Calculated properties

Formula, System, Functional, Rh-O bond length within the adsorbate [Å], Longest C-F bond length within the adsorbate [Å]
Rh(hfac)(CO) adsorbed on Rh(211), hfac: hexafluoroacetylacetonate, rev-vdW-DF2, 2.12, 1.36